{"compound": "α-cristobalite SiO2 (101) with silanol number αOH = 4.9 nm⁻² (single silanols)", "system": "Mo atom (in Cl3HMoS; bonded to 3 Cl and S, and to O of the surface) of the adsorbed product of the step O-MoCl4* + H2S → O-MoCl3(SH)* + HCl (earlier: MoCl5 binds at O-H and loses Cl as HCl), adsorbed at a surface density of 0.61 × 10¹⁴ per cm²", "method": "r²SCAN ΔSCF on r²SCAN+rVV10 geometries", "remark": "not checked against measurements; the product may have lower forms; less sure, as electrons probably drifted into a level that the hole pulls down; about the mean of a spin-split line; functionals disagree widely; less sure for a transition metal in a compound", "core-level Mo 3d5/2 binding-energy shift (relative to Mo bonded to 6 C in gaseous hexacarbonylmolybdenum) [eV]": 3.32, "final-state (screening) part of the Mo 3d5/2 shift (relative to Mo bonded to 6 C in gaseous hexacarbonylmolybdenum) [eV]": -0.62}